Relaxed structures from a DFT study of EtCp adsorbed on Si-terminated NiSi2(111) precovered with 13.0 Si per nm²

They can include metastable forms and reference structures, such as a clean host or a free molecule. Learned potentials proposed many of the starting structures, and made any amorphous part.

A slab (C7H9Ni36Si87), relaxed in rev-vdW-DF2 with the first 54 atoms held:
139
Lattice="11.5344 0 0 -5.7672 9.9891 0 0 0 30" pbc="T T F"
Si 0 2.22 6
Si 3.845 2.22 6
Si 7.69 2.22 6
Si -1.922 5.55 6
Si 1.922 5.55 6
Si 5.767 5.55 6
Si -3.845 8.879 6
Si 0 8.879 6
Si 3.845 8.879 6
Ni 1.922 1.11 6.785
Ni 5.767 1.11 6.785
Ni 9.612 1.11 6.785
Ni 0 4.44 6.785
Ni 3.845 4.44 6.785
Ni 7.69 4.44 6.785
Ni -1.922 7.769 6.785
Ni 1.922 7.769 6.785
Ni 5.767 7.769 6.785
Si 0 0 7.57
Si 3.845 0 7.57
Si 7.69 0 7.57
Si -1.922 3.33 7.57
Si 1.922 3.33 7.57
Si 5.767 3.33 7.57
Si -3.845 6.659 7.57
Si 0 6.659 7.57
Si 3.845 6.659 7.57
Si 1.922 1.11 9.139
Si 5.767 1.11 9.139
Si 9.612 1.11 9.139
Si 0 4.44 9.139
Si 3.845 4.44 9.139
Si 7.69 4.44 9.139
Si -1.922 7.769 9.139
Si 1.922 7.769 9.139
Si 5.767 7.769 9.139
Ni 0 0 9.924
Ni 3.845 0 9.924
Ni 7.69 0 9.924
Ni -1.922 3.33 9.924
Ni 1.922 3.33 9.924
Ni 5.767 3.33 9.924
Ni -3.845 6.659 9.924
Ni 0 6.659 9.924
Ni 3.845 6.659 9.924
Si 0 2.22 10.709
Si 3.845 2.22 10.709
Si 7.69 2.22 10.709
Si -1.922 5.55 10.709
Si 1.922 5.55 10.709
Si 5.767 5.55 10.709
Si -3.845 8.879 10.709
Si 0 8.879 10.709
Si 3.845 8.879 10.709
Si 0.024 0.003 12.273
Si -1.897 3.32 12.288
Si 1.946 3.291 12.278
Si 5.828 3.295 12.28
Si -3.816 6.648 12.284
Si 0.013 6.638 12.287
Si 3.876 6.631 12.276
Si -1.896 9.982 12.265
Si 1.951 9.985 12.282
Ni 3.902 2.208 13.046
Ni 1.94 5.501 13.046
Ni -3.815 8.885 13.024
Ni 0.004 8.865 13.049
Ni 3.881 8.86 13.021
Ni 0.014 2.216 13.077
Ni 7.745 2.196 13.126
Ni -1.898 5.546 13.091
Ni 5.796 5.508 13.052
Si 1.957 7.756 13.708
Si 1.955 1.105 13.824
Si 3.874 4.411 13.843
Si 5.818 7.759 13.789
Si 5.812 1.085 13.859
Si 9.67 1.058 13.914
Si 0.014 4.405 13.891
Si 7.729 4.418 13.878
Si -1.934 7.782 13.87
Si 3.958 2.192 15.399
Si 1.951 5.487 15.389
Si 5.823 5.459 15.403
Si -3.86 8.924 15.427
Si 0.058 8.851 15.399
Si 3.98 8.85 15.403
Si 0.061 2.121 15.476
Si 7.813 2.15 15.509
Si -1.875 5.534 15.466
Ni 1.996 7.71 15.93
Ni 2.058 1.158 16.11
Ni 5.858 7.634 16.059
Ni 5.886 1.039 16.203
Ni 0.036 4.436 16.245
Ni 3.881 4.391 16.203
Ni 7.747 4.411 16.233
Ni -1.893 7.765 16.191
Ni 9.718 0.984 16.276
Si 0.106 6.72 16.843
Si 3.877 6.67 16.764
Si 3.883 0.019 16.918
Si 9.69 3.176 16.89
Si 5.818 3.273 16.929
Si -3.808 6.667 16.933
Si 2.051 9.836 16.947
Si 1.946 3.323 16.966
Si 10.774 0.415 18.328
Si 1.542 1.266 18.417
Si 5.646 8.053 18.354
Si 5.752 1.082 18.622
Si 3.722 4.602 18.643
Si -2.07 8.019 18.633
Si 7.544 4.742 18.702
Si 0.035 4.838 18.718
Si 3.633 6.979 19.095
Si 1.99 8.848 19.126
Si -1.957 3.614 19.166
Si 0.126 7.235 19.186
Si 3.555 0.299 19.414
Si 5.667 3.421 19.401
Si 1.805 3.452 19.533
Si 7.483 7.009 19.531
C 9.955 0.722 20.081
C 9.659 2.206 20.517
C 2.918 9.882 20.535
H 10.78 0.38 20.734
H -1.037 2.571 21.143
H 3.256 9.054 21.187
C 7.866 0.863 21.331
C 8.402 2.1 21.319
H 5.851 0.155 21.361
H 7.975 2.953 21.853
C 6.641 0.443 22.083
H 1.408 8.346 22.489
H 6.245 1.309 22.638
C 1.11 9.254 23.036
H 0.191 9.016 23.589
H 1.9 9.485 23.766

A slab (C7H9Ni36Si87), relaxed in rev-vdW-DF2 with the first 54 atoms held:
139
Lattice="11.5344 0 0 -5.7672 9.9891 0 0 0 30" pbc="T T F"
Si 0 2.22 6
Si 3.845 2.22 6
Si 7.69 2.22 6
Si -1.922 5.55 6
Si 1.922 5.55 6
Si 5.767 5.55 6
Si -3.845 8.879 6
Si 0 8.879 6
Si 3.845 8.879 6
Ni 1.922 1.11 6.785
Ni 5.767 1.11 6.785
Ni 9.612 1.11 6.785
Ni 0 4.44 6.785
Ni 3.845 4.44 6.785
Ni 7.69 4.44 6.785
Ni -1.922 7.769 6.785
Ni 1.922 7.769 6.785
Ni 5.767 7.769 6.785
Si 0 0 7.57
Si 3.845 0 7.57
Si 7.69 0 7.57
Si -1.922 3.33 7.57
Si 1.922 3.33 7.57
Si 5.767 3.33 7.57
Si -3.845 6.659 7.57
Si 0 6.659 7.57
Si 3.845 6.659 7.57
Si 1.922 1.11 9.139
Si 5.767 1.11 9.139
Si 9.612 1.11 9.139
Si 0 4.44 9.139
Si 3.845 4.44 9.139
Si 7.69 4.44 9.139
Si -1.922 7.769 9.139
Si 1.922 7.769 9.139
Si 5.767 7.769 9.139
Ni 0 0 9.924
Ni 3.845 0 9.924
Ni 7.69 0 9.924
Ni -1.922 3.33 9.924
Ni 1.922 3.33 9.924
Ni 5.767 3.33 9.924
Ni -3.845 6.659 9.924
Ni 0 6.659 9.924
Ni 3.845 6.659 9.924
Si 0 2.22 10.709
Si 3.845 2.22 10.709
Si 7.69 2.22 10.709
Si -1.922 5.55 10.709
Si 1.922 5.55 10.709
Si 5.767 5.55 10.709
Si -3.845 8.879 10.709
Si 0 8.879 10.709
Si 3.845 8.879 10.709
Si -1.899 3.302 12.284
Si 1.905 3.299 12.278
Si 5.837 3.3 12.277
Si -3.81 6.643 12.287
Si 0.016 6.64 12.287
Si 3.874 6.651 12.283
Si -5.753 9.978 12.278
Si -1.897 9.981 12.272
Si 1.955 9.975 12.281
Ni 3.873 2.246 12.986
Ni 1.941 5.524 13.03
Ni 5.805 5.522 13.032
Ni -3.807 8.859 13.038
Ni 0.013 8.851 13.04
Ni -0.016 2.187 13.124
Ni 7.759 2.185 13.124
Ni -1.893 5.538 13.082
Ni 3.871 8.872 13.053
Si 1.957 1.099 13.788
Si 5.788 1.095 13.777
Si 3.873 4.444 13.814
Si 1.96 7.771 13.829
Si 5.782 7.773 13.833
Si 0.023 4.4 13.87
Si 7.726 4.399 13.868
Si -1.895 7.774 13.886
Si 9.643 1.035 14.056
Si 3.89 2.263 15.305
Si -1.876 5.5 15.439
Si 1.939 5.492 15.368
Si 5.847 5.487 15.37
Si -3.86 8.885 15.422
Si 0.106 8.882 15.425
Si 3.896 8.88 15.515
Si -0.014 2.025 15.573
Si 7.799 2.014 15.577
Ni 5.712 1.117 16.044
Ni 2.072 1.122 16.051
Ni 1.956 7.644 16.1
Ni 5.831 7.638 16.101
Ni 0.045 4.39 16.201
Ni 7.745 4.381 16.2
Ni 3.89 4.454 16.168
Ni -1.88 7.711 16.196
Ni 9.671 0.941 16.639
Si 9.659 3.201 16.867
Si 1.988 3.302 16.865
Si 5.796 3.298 16.851
Si -3.813 6.645 16.914
Si 0.058 6.649 16.899
Si 3.892 6.686 16.895
Si -1.875 9.963 16.854
Si 1.96 1.246 18.37
Si 5.867 1.242 18.361
Si 2.033 8.066 18.397
Si 5.797 8.062 18.399
Si 8.151 0.461 18.491
Si 11.208 0.454 18.459
Si 3.906 4.66 18.578
Si -1.862 7.973 18.59
Si 0.148 4.736 18.663
Si 7.687 4.756 18.675
Si -1.851 3.579 19.145
Si 3.916 0.251 19.442
Si 2.024 3.474 19.436
Si 5.809 3.479 19.397
Si 3.916 6.928 19.417
Si -3.874 7.013 19.506
Si 0.158 6.997 19.47
C 8.497 1.117 20.338
C 10.868 1.093 20.309
C 9.691 2.101 20.372
H 0.282 1.524 20.666
H 7.557 1.566 20.698
C 9 0.001 21.221
C 4.584 9.972 21.176
H 1.642 8.57 21.262
H 9.71 2.558 21.386
H 5.238 9.246 21.663
C 2.299 9.106 21.978
H 3.62 7.413 22.352
H 1.605 9.752 22.55
C 2.969 8.103 22.911
H 2.217 7.497 23.435
H 3.585 8.614 23.666

A slab (C7H9Ni36Si87), relaxed in rev-vdW-DF2 with the first 54 atoms held:
139
Lattice="11.5344 0 0 -5.7672 9.9891 0 0 0 30" pbc="T T F"
Si 0 2.22 6
Si 3.845 2.22 6
Si 7.69 2.22 6
Si -1.922 5.55 6
Si 1.922 5.55 6
Si 5.767 5.55 6
Si -3.845 8.879 6
Si 0 8.879 6
Si 3.845 8.879 6
Ni 1.922 1.11 6.785
Ni 5.767 1.11 6.785
Ni 9.612 1.11 6.785
Ni 0 4.44 6.785
Ni 3.845 4.44 6.785
Ni 7.69 4.44 6.785
Ni -1.922 7.769 6.785
Ni 1.922 7.769 6.785
Ni 5.767 7.769 6.785
Si 0 0 7.57
Si 3.845 0 7.57
Si 7.69 0 7.57
Si -1.922 3.33 7.57
Si 1.922 3.33 7.57
Si 5.767 3.33 7.57
Si -3.845 6.659 7.57
Si 0 6.659 7.57
Si 3.845 6.659 7.57
Si 1.922 1.11 9.139
Si 5.767 1.11 9.139
Si 9.612 1.11 9.139
Si 0 4.44 9.139
Si 3.845 4.44 9.139
Si 7.69 4.44 9.139
Si -1.922 7.769 9.139
Si 1.922 7.769 9.139
Si 5.767 7.769 9.139
Ni 0 0 9.924
Ni 3.845 0 9.924
Ni 7.69 0 9.924
Ni -1.922 3.33 9.924
Ni 1.922 3.33 9.924
Ni 5.767 3.33 9.924
Ni -3.845 6.659 9.924
Ni 0 6.659 9.924
Ni 3.845 6.659 9.924
Si 0 2.22 10.709
Si 3.845 2.22 10.709
Si 7.69 2.22 10.709
Si -1.922 5.55 10.709
Si 1.922 5.55 10.709
Si 5.767 5.55 10.709
Si -3.845 8.879 10.709
Si 0 8.879 10.709
Si 3.845 8.879 10.709
Si 7.723 0.002 12.274
Si -1.888 3.318 12.289
Si 1.925 3.296 12.282
Si 5.801 3.292 12.278
Si -3.8 6.636 12.285
Si 0.034 6.645 12.286
Si 3.874 6.629 12.274
Si -5.741 9.982 12.281
Si -1.889 9.982 12.268
Ni 3.853 2.208 13.05
Ni 5.813 5.503 13.042
Ni -3.788 8.865 13.049
Ni 0.032 8.879 13.028
Ni 3.865 8.857 13.016
Ni 0.011 2.193 13.128
Ni 7.737 2.217 13.073
Ni -1.882 5.547 13.09
Ni 1.959 5.506 13.055
Si 5.789 7.756 13.707
Si 5.799 1.101 13.821
Si 3.887 4.411 13.842
Si 1.934 7.757 13.791
Si 1.949 1.085 13.867
Si 9.619 1.057 13.908
Si 0.029 4.42 13.879
Si 7.742 4.405 13.886
Si -1.844 7.781 13.874
Si 3.842 2.196 15.405
Si 1.978 5.462 15.405
Si 5.85 5.492 15.387
Si 3.825 8.849 15.396
Si -3.788 8.856 15.399
Si 0.124 8.922 15.428
Si 7.737 2.121 15.473
Si -0.011 2.152 15.512
Si -1.863 5.537 15.465
Ni 5.813 7.712 15.929
Ni 5.745 1.153 16.11
Ni 1.943 7.637 16.063
Ni 1.922 1.04 16.212
Ni 0.05 4.421 16.231
Ni 3.929 4.402 16.201
Ni 7.766 4.432 16.238
Ni -1.838 7.769 16.196
Ni 9.621 0.982 16.269
Si -3.842 6.719 16.841
Si 3.926 6.676 16.764
Si 3.924 0.022 16.936
Si 9.643 3.176 16.889
Si 1.985 3.278 16.902
Si 0.074 6.674 16.936
Si 5.756 9.838 16.937
Si 5.857 3.319 16.961
Si 8.574 0.412 18.328
Si 6.27 1.261 18.413
Si 2.159 8.049 18.359
Si 2.081 1.05 18.647
Si 4.114 4.619 18.642
Si -1.644 8.018 18.635
Si 0.265 4.736 18.687
Si 7.78 4.845 18.71
Si 4.185 6.995 19.097
Si 5.836 8.861 19.116
Si -1.769 3.614 19.166
Si -3.841 7.241 19.178
Si 2.165 3.418 19.341
Si 4.275 0.287 19.446
Si 6.024 3.453 19.522
Si 0.332 6.997 19.547
C 9.397 0.722 20.077
C 9.663 2.205 20.523
C 4.921 9.904 20.52
H 8.581 0.359 20.731
H 8.803 2.557 21.125
H 4.608 9.08 21.192
C -0.055 0.914 21.292
C -0.618 2.138 21.35
H 0.132 4.145 21.477
H 0.869 0.648 21.812
C -0.133 3.307 22.152
H 0.799 3.026 22.669
H -2.071 4.198 22.66
C -1.168 3.818 23.163
H -0.752 4.645 23.756
H -1.476 3.019 23.854

A slab (C7H9Ni36Si87), relaxed in rev-vdW-DF2 with the first 54 atoms held:
139
Lattice="11.5344 0 0 -5.7672 9.9891 0 0 0 30" pbc="T T F"
Si 0 2.22 6
Si 3.845 2.22 6
Si 7.69 2.22 6
Si -1.922 5.55 6
Si 1.922 5.55 6
Si 5.767 5.55 6
Si -3.845 8.879 6
Si 0 8.879 6
Si 3.845 8.879 6
Ni 1.922 1.11 6.785
Ni 5.767 1.11 6.785
Ni 9.612 1.11 6.785
Ni 0 4.44 6.785
Ni 3.845 4.44 6.785
Ni 7.69 4.44 6.785
Ni -1.922 7.769 6.785
Ni 1.922 7.769 6.785
Ni 5.767 7.769 6.785
Si 0 0 7.57
Si 3.845 0 7.57
Si 7.69 0 7.57
Si -1.922 3.33 7.57
Si 1.922 3.33 7.57
Si 5.767 3.33 7.57
Si -3.845 6.659 7.57
Si 0 6.659 7.57
Si 3.845 6.659 7.57
Si 1.922 1.11 9.139
Si 5.767 1.11 9.139
Si 9.612 1.11 9.139
Si 0 4.44 9.139
Si 3.845 4.44 9.139
Si 7.69 4.44 9.139
Si -1.922 7.769 9.139
Si 1.922 7.769 9.139
Si 5.767 7.769 9.139
Ni 0 0 9.924
Ni 3.845 0 9.924
Ni 7.69 0 9.924
Ni -1.922 3.33 9.924
Ni 1.922 3.33 9.924
Ni 5.767 3.33 9.924
Ni -3.845 6.659 9.924
Ni 0 6.659 9.924
Ni 3.845 6.659 9.924
Si 0 2.22 10.709
Si 3.845 2.22 10.709
Si 7.69 2.22 10.709
Si -1.922 5.55 10.709
Si 1.922 5.55 10.709
Si 5.767 5.55 10.709
Si -3.845 8.879 10.709
Si 0 8.879 10.709
Si 3.845 8.879 10.709
Si 3.872 0.004 12.281
Si -1.899 3.321 12.279
Si 1.94 3.317 12.276
Si 5.805 3.312 12.277
Si -3.815 6.65 12.282
Si 0.019 6.648 12.285
Si 3.877 6.636 12.27
Si -5.741 9.986 12.277
Si 1.948 9.982 12.282
Ni 1.949 5.537 13.044
Ni 5.802 5.528 13.049
Ni 3.874 8.854 13.025
Ni 0.016 2.219 13.084
Ni 3.87 2.231 13.07
Ni 7.729 2.213 13.086
Ni -1.898 5.542 13.08
Ni -3.809 8.874 13.057
Ni 0.017 8.867 13.062
Si 5.795 1.103 13.84
Si 1.952 7.766 13.834
Si 5.796 7.761 13.831
Si 1.947 1.104 13.851
Si 9.641 1.067 13.874
Si 0.026 4.439 13.876
Si 3.874 4.446 13.861
Si 7.724 4.428 13.89
Si -1.897 7.766 13.886
Si 0.014 2.193 15.447
Si 3.881 2.228 15.418
Si 1.954 5.515 15.386
Si 5.84 5.499 15.398
Si 3.894 8.829 15.391
Si -3.826 8.888 15.42
Si 0.061 8.891 15.422
Si 7.766 2.184 15.454
Si -1.878 5.536 15.454
Ni 1.948 7.712 16.135
Ni 5.833 7.694 16.129
Ni 9.663 0.977 16.214
Ni 1.952 1.093 16.18
Ni 5.813 1.097 16.164
Ni 0.045 4.44 16.228
Ni 3.892 4.455 16.228
Ni -1.882 7.768 16.229
Ni 7.756 4.422 16.265
Si 3.887 0.035 16.937
Si 9.671 3.153 16.913
Si 1.976 3.326 16.967
Si 5.805 3.321 16.971
Si -3.806 6.667 16.979
Si 0.053 6.686 16.957
Si 3.889 6.708 16.966
Si 0.019 0.059 17.225
Si 7.76 0.073 17.221
Si 1.994 8.021 18.485
Si 5.822 8.006 18.48
Si 1.808 1.292 18.592
Si 5.963 1.28 18.578
Si 3.908 4.718 18.634
Si -1.871 8.03 18.64
Si 0.138 4.834 18.667
Si 7.678 4.803 18.737
Si -1.841 3.679 19.182
Si 3.89 0.325 19.439
Si 5.817 3.542 19.521
Si 1.986 3.571 19.519
Si 3.907 7.01 19.545
Si -3.836 7.049 19.623
Si 0.11 7.053 19.601
H 8.805 0.667 20.311
H -0.547 2.184 20.648
C 9.959 2.575 20.742
C 8.878 1.577 20.906
H 0.997 9.624 21.013
C -1.834 3.585 21.805
C 8.041 1.983 21.913
H 5.919 1.796 22.024
H -1.202 4.451 22.001
C 0.989 9.79 22.102
C 6.818 1.29 22.43
C 8.543 3.24 22.442
H 0.069 9.334 22.494
H 1.851 9.251 22.525
H 8.064 3.803 23.243
H 6.764 1.438 23.523

A slab (Ni36Si87), relaxed in rev-vdW-DF2 with the first 54 atoms held:
123
Lattice="11.5344 0 0 -5.7672 9.9891 0 0 0 30" pbc="T T F"
Si 0 2.22 6
Si 3.845 2.22 6
Si 7.69 2.22 6
Si -1.922 5.55 6
Si 1.922 5.55 6
Si 5.767 5.55 6
Si -3.845 8.879 6
Si 0 8.879 6
Si 3.845 8.879 6
Ni 1.922 1.11 6.785
Ni 5.767 1.11 6.785
Ni 9.612 1.11 6.785
Ni 0 4.44 6.785
Ni 3.845 4.44 6.785
Ni 7.69 4.44 6.785
Ni -1.922 7.769 6.785
Ni 1.922 7.769 6.785
Ni 5.767 7.769 6.785
Si 0 0 7.57
Si 3.845 0 7.57
Si 7.69 0 7.57
Si -1.922 3.33 7.57
Si 1.922 3.33 7.57
Si 5.767 3.33 7.57
Si -3.845 6.659 7.57
Si 0 6.659 7.57
Si 3.845 6.659 7.57
Si 1.922 1.11 9.139
Si 5.767 1.11 9.139
Si 9.612 1.11 9.139
Si 0 4.44 9.139
Si 3.845 4.44 9.139
Si 7.69 4.44 9.139
Si -1.922 7.769 9.139
Si 1.922 7.769 9.139
Si 5.767 7.769 9.139
Ni 0 0 9.924
Ni 3.845 0 9.924
Ni 7.69 0 9.924
Ni -1.922 3.33 9.924
Ni 1.922 3.33 9.924
Ni 5.767 3.33 9.924
Ni -3.845 6.659 9.924
Ni 0 6.659 9.924
Ni 3.845 6.659 9.924
Si 0 2.22 10.709
Si 3.845 2.22 10.709
Si 7.69 2.22 10.709
Si -1.922 5.55 10.709
Si 1.922 5.55 10.709
Si 5.767 5.55 10.709
Si -3.845 8.879 10.709
Si 0 8.879 10.709
Si 3.845 8.879 10.709
Si 3.877 0.002 12.275
Si -1.901 3.317 12.292
Si 1.954 3.301 12.278
Si 5.808 3.309 12.289
Si -3.814 6.648 12.282
Si 0.02 6.644 12.281
Si 3.876 6.631 12.27
Si -5.737 9.985 12.268
Si 1.949 9.986 12.28
Ni 1.947 5.514 13.046
Ni -3.811 8.88 13.031
Ni 3.887 8.856 13.018
Ni 0.026 2.209 13.061
Ni 3.883 2.21 13.086
Ni 7.725 2.199 13.11
Ni -1.89 5.545 13.084
Ni 5.799 5.533 13.058
Ni 0.019 8.867 13.057
Si 1.96 7.755 13.732
Si 1.946 1.096 13.846
Si 3.879 4.428 13.842
Si 5.814 7.766 13.813
Si 5.802 1.088 13.872
Si 9.658 1.073 13.858
Si 0.023 4.416 13.852
Si 7.725 4.424 13.86
Si -1.913 7.775 13.858
Si 0.031 2.192 15.435
Si 3.912 2.202 15.446
Si 1.952 5.497 15.395
Si 5.826 5.503 15.415
Si 3.909 8.835 15.374
Si -3.837 8.893 15.401
Si 0.037 8.874 15.413
Si 7.784 2.169 15.498
Si -1.883 5.531 15.455
Ni 1.961 7.714 15.972
Ni 5.835 7.715 16.115
Ni 9.709 1.006 16.177
Ni 1.972 1.085 16.167
Ni 5.837 1.059 16.226
Ni 0.026 4.414 16.195
Ni 3.894 4.443 16.193
Ni 7.758 4.42 16.202
Ni -1.924 7.777 16.184
Si 0.061 6.675 16.803
Si 1.973 3.329 16.927
Si 5.821 3.296 16.911
Si 3.861 6.702 16.878
Si 2.034 9.873 16.928
Si 3.883 0.015 16.981
Si 9.674 3.205 16.986
Si -3.822 6.642 16.952
Si 0.002 0.055 17.273
Si 5.713 7.946 18.487
Si 1.779 1.271 18.558
Si -2.013 7.969 18.636
Si 5.893 1.031 18.712
Si 7.77 4.619 18.659
Si 3.853 4.713 18.667
Si -0.049 4.753 18.665
Si 0.143 7.117 19.146
Si 1.766 8.962 19.135
Si 3.599 7.114 19.232
Si 5.795 3.421 19.33
Si -1.862 3.361 19.367
Si 1.876 3.549 19.415
Si 3.734 0.216 19.499
Si -3.94 6.873 19.493
